Computed values

Compound	System	Theory	Remark	Result
polar orthorhombic (Pca21) ZrO2 with La on 6.25% of the cation sites and Nb on 6.25% of the cation sites	(001) film, in-plane biaxial strain 0%, a single quasi-random Zr28La2Nb2O64 configuration	DFT (PBEsol)	not checked against measurements	a-axis lattice constant 5.278 Å; b-axis lattice parameter 5.086 Å; lattice constant c 5.105 Å
Sn_Ti in a-TiN	arithmetic mean over sites	RPBE on r²SCAN geometries	not checked against measurements; a learned potential made the glass; sites were chosen for an easy hop of the host's atom	vacancy exchange barrier with a neighboring Ti vacancy 0.51 eV